DFT-LDA predicts that a neutral As vacancy (site 1 of 4) in tetragonal Ga5Al2As7 (I-4m2) (28-atom cell, from the pure elements) (remark: doubtful: it includes the strain energy of another functional's geometry) has a formation energy of 3.08 eV.

rev-vdW-DF2 gives a neutral Ag vacancy in tetragonal Ba2SrAg2 (P4/mbm) (30-atom cell, from the pure elements) (remark: doubtful: it includes the strain energy of another functional's geometry) a formation energy of 0.87 eV.

r²SCAN+rVV10 predicts that neutral interstitial N in monoclinic In3GaAl3N7 (Cm) (42-atom cell, from the pure elements) (remark: doubtful: it includes the strain energy of another functional's geometry) has a formation energy of 3.59 eV.

MACE-MPA-0 (machine-learned potential) gives a neutral Cu vacancy (site 2 of 2) in orthorhombic Ba2Cu3O5 (Cmmm) (50-atom cell, from the pure elements) a formation energy of 1.15 eV.

GGA-PBEsol predicts that a neutral B-on-Ni antisite in HfNi2B2 (I4/mmm) (25-atom cell, from the pure elements) has a formation energy of 1.13 eV.

GGA-PBEsol gives a neutral Eu vacancy in EuI2 (Pbca) (24-atom cell, I-rich) a formation energy of -1.93 eV.

r²SCAN+D3(BJ) predicts that neutral P on the N site in rhombohedral Ga2Al2NP3 (R3m) (32-atom cell, from the pure elements) has a formation energy of -0.31 eV.

GGA-PBEsol gives a neutral O vacancy (next to 2 Ta) in trigonal K3Ta2PbO9 (P-3m1) (30-atom cell, from the pure elements) a formation energy of 0.46 eV.